Calculated properties

GGA-PBE gives Ho5Fe3Al2 (I213) a formation energy per atom of -0.16 eV atom⁻¹.